First-principles data

We ran DFT (PBEsol) on Sr₂ZrPt₃Sb₄ (P-4m2, no. 115) (-1.2% biaxial strain parallel to (001)) and found that its density of states within about 0.2 eV of the Fermi level is 0.452 states/eV per atom, its energy relative to the unstrained cell is 2.155 meV/atom and its mean in-plane stress, positive in tension is -1.219 GPa.
When MoPdNi2Ge2 (P4mm) (+3.6% shear strain between [110] and [001]) is calculated with BLYP, the density of states within about 0.2 eV of the Fermi level is 0.828 states/eV per atom.
When PtFe4Ni3 (C2) (+4.5% uniaxial strain along [100], other dimensions held) is calculated with hybrid DFT (HSE06), the density of states within about 0.2 eV of the Fermi level is 0.364 states/eV per atom, the spin polarisation near the Fermi level is -42.73 % and the largest spin moment on one atom is 3.328 μB.
We ran DFT (r2SCAN) on KPtF₃ (Pm-3m, no. 221) and found that its density of states within about 0.2 eV of the Fermi level is 0.261 states/eV per atom.
We ran DFT (r2SCAN) on Hf₄AlCN₄ (I4mm, no. 107) (using the Hf₄CrCN₄ cell parameters) and found that its density of states within about 0.2 eV of the Fermi level is 0.197 states/eV per atom.
When La₃Au₂ (R-3c, no. 167) is calculated with DFT (PBEsol), the density of states within about 0.2 eV of the Fermi level is 1.143 states/eV per atom and the energy relative to the I4/mmm structure is 65.64 meV/atom.
When Lu2ZnNi2 (Immm) (-1.5% uniaxial strain along [100]) is calculated with DFT (r2SCAN), the density of states within about 0.2 eV of the Fermi level is 0.575 states/eV per atom, the energy relative to the unstrained cell is 1.452 meV/atom and the uniaxial stress, positive in tension is -1.686 GPa.
When Na4SrCO (P-6m2) is calculated with r2SCAN+rVV10, the density of states within about 0.2 eV of the Fermi level is 0.265 states/eV per atom.
We ran r2SCAN+SOC on Sc₆PtS₂ (P-62m, no. 189) and found that its density of states within about 0.2 eV of the Fermi level is 0.995 states/eV per atom.
We ran LAK on γ-TiAl (P4/mmm) (+1.5% shear strain between [110] and [001]) and found that its density of states within about 0.2 eV of the Fermi level is 0.764 states/eV per atom, its mean Fermi velocity is 4.210 10⁵ m/s, its energy relative to the unstrained cell is 1.494 meV/atom and its shear stress is 1.955 GPa.
When ordered Ge₁.₅Si₀.₅C₃ (R3m, no. 160) is calculated with vdW-DF, the density of states within about 0.2 eV of the Fermi level is 0.134 states/eV per atom.
We ran TM on SrCoCuGa₂ (P4/mmm, no. 123) and found that its density of states within about 0.2 eV of the Fermi level is 0.435 states/eV per atom.
When Ni₂CoIn₂ (P3m1, no. 156) is calculated with DFT (r2SCAN), the density of states within about 0.2 eV of the Fermi level is 0.569 states/eV per atom, the spin polarisation near the Fermi level is -19.19 % and the largest spin moment on one atom is 1.766 μB.
We ran DFT (r2SCAN) on Ta₂Mo₅ (R-3m, no. 166) (+1% biaxial strain parallel to (10-10)) and found that its density of states within about 0.2 eV of the Fermi level is 0.438 states/eV per atom, its energy relative to the unstrained cell is 3.676 meV/atom and its mean in-plane stress, positive in tension is 3.886 GPa.
When Sc4AgNi2Cd (R-3m) is calculated with DFT (r2SCAN), the density of states within about 0.2 eV of the Fermi level is 0.683 states/eV per atom, the shear modulus (Hill average) is 32.19 GPa, the Young's modulus (Hill average) is 86.92 GPa, the elastic constant C11 is 140.9 GPa, the elastic constant C12 is 76.75 GPa and the elastic constant C13 is 72.66 GPa.
When GeSiC (Ima2, no. 46) (at 9 GPa) is calculated with SOGGA, the density of states within about 0.2 eV of the Fermi level is 0.305 states/eV per atom.
When SrNiGe₂ (Cmcm, no. 63) is calculated with TM, the density of states within about 0.2 eV of the Fermi level is 0.518 states/eV per atom.
We ran DFT (PBEsol) on Mn₃Ge (P6₃/mmc, no. 194) (uniaxial [1-100] strain of +2.4%, laterally clamped) and found that its density of states within about 0.2 eV of the Fermi level is 1.230 states/eV per atom, its spin polarisation near the Fermi level is 42.51 %, its largest spin moment on one atom is 1.501 μB, its energy relative to the unstrained cell is 6.149 meV/atom and its uniaxial stress, positive in tension is 7.397 GPa. In the lab, unstrained Mn3Ge (D0_19, P63/mmc) shows an ordered moment of 2.4 μB (for Mn, 77 K, composition Mn3.4Ge).
We ran DFT (r2SCAN) on TiNb₃CN₃ (R3m, no. 160) (-4.5% biaxial strain parallel to (10-10), zero out-of-plane strain) and found that its density of states within about 0.2 eV of the Fermi level is 0.338 states/eV per atom, its energy relative to the unstrained cell is 109.8 meV/atom and its mean in-plane stress, positive in tension is -40.51 GPa.
We ran DFT (r2SCAN) on CoTi2S4 (C2/m) (at 4 GPa) and found that its density of states within about 0.2 eV of the Fermi level is 0.565 states/eV per atom.
We ran DFT (PBEsol) on Sc3RuIr2Al3 (P-62m) (remark: doubtful) and found that its density of states within about 0.2 eV of the Fermi level is 0.777 states/eV per atom.
We ran rev-vdW-DF2 on Mg₄Pt₂Ag (R-3m, no. 166) (-0.8% biaxial strain parallel to (0001)) and found that its density of states within about 0.2 eV of the Fermi level is 0.356 states/eV per atom.
We ran AM05 on Zr₃Mn₂Pd (P4/mmm, no. 123) (remark: doubtful: the average over energy may be far from the value at the Fermi level itself, and can even change the other way) and found that its density of states within about 0.2 eV of the Fermi level is 0.604 states/eV per atom.
When AlBiS (Cmc2₁, no. 36) (-1% biaxial strain parallel to (001)) is calculated with SOGGA, the density of states within about 0.2 eV of the Fermi level is 0.122 states/eV per atom and the mean in-plane stress, positive in tension is -0.958 GPa.